DFT results

atomic H adsorbed on Co/Si-terminated CoSi(100) precovered with 2.6 acac per nm², 1.56 nm² cell, acac: acetylacetonate / r2SCAN+rVV10//rev-vdW-DF2 (remark: the same calculation in rev-vdW-DF2 missed its lab check on clean surfaces; the slab's lower magnetic state isn't used) / E_f [reference species: H₂(g)]: -0.29 eV
Ir(111), with a quarter layer of O in fcc hollows (2×2), band of the bend of CH bonded to two C and Ru (the 5th highest in wavenumber of 6 such; 7 modes per cell) at the reacting site after the step Ru(EtCp)2 → C14H17Ru* + H* (Ru(EtCp)2 dissociates at a C-H bond of an ethyl's CH3), slab model with a cell area of 1.0 nm² / PBEsol (remark: not checked against measurements; the product may have lower forms) / IR band intensity per simulation cell (electric field along the surface normal): 4.7 km/mol
monoclinic HfO2 in P21/c, Mg on Hf's site next to Si on Hf's site, charge -1, spin 1/2, about C1 symmetry, nucleus: Hf with 7 O at 2.00 to 2.26 Å, 2.2 Å from the atom with the most spin / DD-PBE0 on HSE06 geometries (remark: this charge is never the stable one) / ∫(ρ↑ − ρ↓) dV over the atom's Voronoi cell: -0.015 electrons
cation-codoped polar orthorhombic Hf₀.₅Zr₀.₅O₂ containing La (6.25% of cation sites) and Ta (6.25% of cation sites), (001)-oriented film at 0% epitaxial strain, biaxial, one Hf₁₄Zr₁₄La₂Ta₂O₆₄ special quasirandom structure, uniform switching through the t-phase / r2SCAN (remark: not checked against measurements; probably an upper bound) / barrier height for polarization switching: 41.7 meV per formula unit